Simulation summary

monoclinic GeO12Rb2W3 (C2, #5); r2SCAN meta-GGA; quadrupole coupling size (Ge): 5.36 MHz; highest NQR line (Ge): 0.874 MHz
tetragonal MgRu2Y3 (P4/mmm, #123); r2SCAN meta-GGA; quadrupole coupling size (Ru): 23.5 MHz; highest NQR line (Ru): 7.05 MHz
monoclinic Ca2Fe2LiN3 (C2/c, #15); r2SCAN meta-GGA; quadrupole coupling size (Ca): 2.24 MHz; highest NQR line (Ca): 0.436 MHz; field gradient Vzz (Fe): 10.3 ×10²¹ V/m²; field gradient's asymmetry (Fe): 0.67
hexagonal Ge2In3PdSc3 (P-62m, #189); r2SCAN meta-GGA; quadrupole coupling size (Pd): 3.11 MHz; highest NQR line (Pd): 0.932 MHz; field gradient Vzz (In): -9.60 ×10²¹ V/m²; field gradient's asymmetry (In): 0.25; quadrupole coupling size (In): 179 MHz; highest NQR line (In): 29.7 MHz
monoclinic InRuZr2 (P2/m, #10); r2SCAN meta-GGA; quadrupole coupling size (Ru): 77.6 MHz; highest NQR line (Ru): 22.9 MHz; field gradient Vzz (In): -8.11 ×10²¹ V/m²; field gradient's asymmetry (In): 0.03; quadrupole coupling size (In): 151 MHz; highest NQR line (In): 25.2 MHz
YZnIn (Imm2); r2SCAN meta-GGA; quadrupole coupling size (In): 207 MHz; highest NQR line (In): 34.4 MHz
tetragonal Ge2PdSiSr (I4mm, #107); r2SCAN meta-GGA; quadrupole coupling size (Pd): 61.3 MHz; highest NQR line (Pd): 18.4 MHz; field gradient Vzz (Ge): 8.94 ×10²¹ V/m²; field gradient's asymmetry (Ge): 0.86; quadrupole coupling size (Ge): 42.4 MHz; highest NQR line (Ge): 6.62 MHz
orthorhombic CaPd2Si (Pnma, #62); r2SCAN meta-GGA; quadrupole coupling size (Pd): 113 MHz; highest NQR line (Pd): 30.9 MHz; field gradient Vzz (Si): 1.84 ×10²¹ V/m²; field gradient's asymmetry (Si): 0.04
monoclinic Cl5CuRbSb (C2/c, #15); r2SCAN+rVV10; quadrupole coupling size (Cu): 3.81 MHz; highest NQR line (Cu): 1.96 MHz; field gradient Vzz (Sb): 7.58 ×10²¹ V/m²; field gradient's asymmetry (Sb): 0.24; quadrupole coupling size (Sb): 99.5 MHz; highest NQR line (Sb): 29.5 MHz
orthorhombic NbO5V (Pnma, #62); r2SCAN meta-GGA; quadrupole coupling size (V): 1.29 MHz; highest NQR line (V): 0.269 MHz
tetragonal CuGa3Sr2Zn4 (P-4m2, #115); r2SCAN meta-GGA; quadrupole coupling size (Cu): 20.9 MHz; highest NQR line (Cu): 10.4 MHz
tetragonal Au4Ba2BiGe3 (P-4m2, #115); r2SCAN meta-GGA; quadrupole coupling size (Bi): 366 MHz; highest NQR line (Bi): 61.0 MHz